Computed values

Formula & Symmetry & System & Theory & Remark & Defect formation energy [eV] \\
\hline
GaAg$_3$Y$_4$ & R-3m & neutral silver on the yttrium site (AgY) (next to 5 Ag and 3 Ga), 32-atom supercell, referenced to the pure elements & LDA & doubtful: it includes the strain energy of another functional's geometry & 1.4 \\
MnBaO$_3$ & R3m & neutral vacant manganese site (VMn) (site 3 of 3), 30-atom supercell, referenced to the pure elements & optB88-vdW & doubtful: it includes the strain energy of another functional's geometry & 6.0 \\
In$_3$Cu$_8$Ag & P3m1 & neutral vacant indium site (VIn) (next to 12 Cu and 4 In), 36-atom supercell, referenced to the pure elements & PET-OMAD-S (machine-learned potential) & - & 1.1 \\
MgInAlO4 & Cm & neutral O interstitial, 28-atom cell, from the pure elements & SevenNet-l3i5 (machine-learned potential) & - & 1.5 \\
TeO3 & P6322 & neutral Te vacancy, 48-atom cell, O-rich & PBEsol & - & 8.7 \\
Sn$_2$Ba$_2$Sb$_3$ & P-1 & neutral tin on the antimony site (SnSb) (site 2 of 3), 28-atom supercell, referenced to the pure elements & PET-OMAD-S (machine-learned potential) & - & 0.1 \\
KNa2BiBr6 & R3 & neutral Na vacancy (site 2 of 2), 30-atom cell, from the pure elements & r2SCAN+D3(BJ)-ATM & - & 4.6 \\
HfTi2SiO8 & P2 & neutral Ti vacancy (site 1 of 2), 24-atom cell, from the pure elements & PBEsol & - & 14.6 \\